| compound | space group | case | method | remark | surface energy per unit area [J m⁻²] |
|---|---|---|---|---|---|
| NbPt2 | I4/mmm | (110) surface, 7.2 Å film | vdW-DF-cx | doubtful: it includes the strain energy of another functional's geometry | 2.23 |
| La6CuSe5 | C2/m, no. 12 | (010) facet, 19.1 Å film | HSE06 | doubtful: it includes the strain energy of another functional's geometry | 0.85 |
| Ba2PtNi | R3m, no. 160 | (11-20) facet, 4.3 Å film | PBEsol | - | 0.70 |
| Mg3Pd2In | P4/mmm, no. 123 | (110) facet, 8.7 Å film | r2SCAN+SOC | - | 1.05 |
| SmScSi | I4/mmm, no. 139 | (100) facet, 4.2 Å film | PBEsol | - | 1.07 |
| ScRu2Bi | Fm-3m, no. 225 | (110) facet, 9.1 Å film | HSE12s+SOC | doubtful: it includes the strain energy of another functional's geometry | 1.72 |
| Rb5Au3O2 | Pbam, no. 55 | (100) facet, 11.0 Å film | PBEsol | - | 0.26 |
| Ag2HgSI2 | Cmc21, no. 36 | (100) facet, 6.8 Å film | r2SCAN+rVV10 | - | 0.26 |
| Hf3Zr6N | Cmc21, no. 36 | (010) facet, 8.4 Å film | r2SCAN+SOC | - | 1.86 |
| MgTi | P4/nmm, no. 129 | (101) facet, 16.4 Å film | r2SCAN | - | 1.48 |
| Ba2CaUO6 | P21/c, no. 14 | (010) facet, 9.1 Å film | r2SCAN | - | 1.15 |
| CaPd2Sn | Pna21, no. 33 | (100) facet, 11.2 Å film | BEEF-vdW | doubtful: it includes the strain energy of another functional's geometry | 0.89 |